Calculated properties

formula & system & theory & shortest non-bonded adsorbate O to surface Ru distance [angstrom] & largest change in oxygen-hydrogen bond length on adsorption [angstrom] \\
\hline
H2O adsorbed on Ru(0001), with a full layer of H in fcc hollows & coverage 0.99 per nm², intact & r²SCAN+rVV10 & 3.27 & 0.002 \\